Simulation summary

| Compound | System | Method | Remark | Core-level Ga 2p3/2 binding-energy shift (relative to the substrate's own line) [eV] |
|---|---|---|---|---|
| bare β-Ga2O3(010) | surface Ga atom (bonded to 3 O, and to Cl of the adsorbate; 0.1 Å below the adsorbate-free surface's top heavy atom; one of 2 alike) beside reacted MoO2Cl2 (split into ClMoO2 (on Ga and O) and Cl (on Ga)), coverage 0.73 per nm² | PBEsol ΔSCF on r²SCAN+rVV10 geometries | its lab check passed, but had no case like this; the surface is metastable, as it has a lower form; other products may be lower | 0.64 |